Computed values

Compound & Symmetry & Functional & Result \\
\hline
trigonal W$_2$LuRbO$_8$ & P$\bar{3}$m1, #164 & r2SCAN meta-GGA & depth of the self-trapped hole's level 1.77 eV; hole self-trapping energy 0.75 eV \\
matlockite-type PbBrF & - & r2SCAN meta-GGA & depth of the self-trapped hole's level 1.66 eV; hole self-trapping energy 0.39 eV \\
monoclinic Y$_2$BaSi$_3$O$_{10}$ & P2$_1$/m, #11 & r2SCAN meta-GGA & depth of the self-trapped hole's level 2.49 eV; hole self-trapping energy 1.07 eV \\
In(HCO2)2(OH) & I-42d & r2SCAN meta-GGA & depth of the self-trapped hole's level 3.81 eV; hole self-trapping energy 1.06 eV \\
CsInO2 & P63/mmc & r2SCAN meta-GGA & depth of the self-trapped hole's level 1.27 eV; hole self-trapping energy 0.39 eV \\
α-AlNaO$_2$ & R$\bar{3}$m, #166 & r2SCAN meta-GGA & depth of the self-trapped hole's level 2.19 eV; hole self-trapping energy 0.77 eV \\
CeH2O6P2 & P-3m1 & r2SCAN+rVV10 & depth of the self-trapped hole's level 1.18 eV; hole self-trapping energy 0.37 eV \\
monoclinic Ca$_2$Sr$_4$Se$_3$Cl$_6$ & C2/m, #12 & r2SCAN+rVV10 & depth of the self-trapped hole's level 1.63 eV; hole self-trapping energy 0.47 eV; hole hopping barrier 0.12 eV \\